r2SCAN on r2SCAN+rVV10 geometries predicts that a surface Al atom (bonded to 2 F and 2 O, and to C of the adsorbate; 1.0 Å below the adsorbate-free surface's top heavy atom) beside intact adsorbed InMe3 on amorphous Al2O3 with 7.2 F per nm² (coverage 0.90 per nm²) (remark: one small patch, and a learned potential made the glass; the surface is metastable, as it has a lower form; at best metastable, as a reacted form is lower; a bond of the surface opens) has a Bader charge of Al (ground state) of 2.48 e and a Bader charge of Al (with the core hole, counting its charge) of 2.85 e. r2SCAN on r2SCAN+rVV10 geometries gives a surface Al atom (bonded to 6 Ni and 4 Al, and to S of the adsorbate; level with the adsorbate-free surface's top heavy atom; one of 2 alike) beside reacted COS (split into CO (on Ni) and S (on Al and Ni)) on bare (110) face of NiAl (coverage 1.08 × 10¹⁴ cm⁻²) (remark: other products may be lower) a Bader charge of Al (ground state) of 1.67 e, a Bader charge of Al (with the core hole, counting its charge) of 0.21 e and a range of the initial-state Al 2p3/2 shifts over the like atoms (highest less lowest) of 0.07 eV. r2SCAN+rVV10 gives single Al atom on freestanding 1H-WSe₂ monolayer with two adjacent Se column vacancies (four Se atoms missing) (at the site where it adsorbs) a Bader charge of Al of 1.09 e, a Hirshfeld moment of Al of 0.59 μB, a net spin moment of 1 μB and a shortest Al-W distance of 2.64 Å. r2SCAN on r2SCAN+rVV10 geometries gives a surface Al atom (bonded to 6 Ru and 2 Al, and to F of the adsorbate; 0.1 Å above the adsorbate-free surface's top heavy atom) beside reacted SF6 (split into F3S (on Ru), 2 × F (on Al and Ru) and F (on Al)) on bare RuAl(110) (coverage 1.00 per nm²) (remark: other products may be lower) a Bader charge of Al (ground state) of 1.91 e and a Bader charge of Al (with the core hole, counting its charge) of 0.73 e.